Q: What does r²SCAN give for Pb$_2$TiCaO$_6$ (space group F$\bar{4}$3m)?
A: The formation energy from the elements is -2.1 eV/atom.